Calculated properties

Within r2SCAN with semicore states, an O atom (bonded to 3 Ga at 1.85 to 2.15 Å) in a-Ga₂O₃ (pristine structure from quench run 2) (remark: such values missed their lab check; a learned potential made the glass) is found to have an electric quadrupole coupling constant C_Q of the O-17 nucleus of 6.49 MHz.

An O atom (bonded to 1 In, 1 Ga and 2 Zn; 3.28 Å from the defect) at an O vacancy holding two H (charge 0; as two H on metals; the missing O was bonded to 1 In, 1 Ga and 1 Zn; nearest metals Ga at 1.9 Å, Zn at 2.3 Å, In at 2.5 Å, Ga at 2.8 Å and Ga at 3.1 Å) in a-InGaZnO₄ was studied in HSE06 on r2SCAN geometries (remark: such values missed their lab check; a learned potential made the glass; includes a lasting rearrangement of the glass), where its electric quadrupole coupling constant C_Q of the O-17 nucleus equals 1.20 MHz.

An O atom (of a hydroxyl; neighbours Zn at 2.03 Å (which has 4 O), In at 2.14 Å (6 O), In at 2.44 Å (6 O); H at 0.973 Å; 0.97 Å from the defect) at interstitial H (charge +1; as a hydroxyl; nearest metals Zn at 2.4 Å, In at 2.6 Å, In at 2.6 Å, Ga at 2.9 Å and Ga at 3.0 Å) in In-Ga-Zn oxide (amorphous, 1:2:1 metal atomic ratio) was studied in HSE06 on r2SCAN geometries (remark: such values missed their lab check; a learned potential made the glass), where its electric quadrupole coupling constant C_Q of the O-17 nucleus equals -6.14 MHz and its quadrupole asymmetry parameter η equals 0.78.

Within LAK on r2SCAN geometries, an O atom (bonded to 3 In and 1 Ga at 2.05 to 2.16 Å) in In-Ga-Zn oxide (amorphous, 2:1:2 metal atomic ratio) (pristine structure from quench run 4) (remark: such values missed their lab check; a learned potential made the glass) is found to have an electric quadrupole coupling constant C_Q of the O-17 nucleus of -2.58 MHz.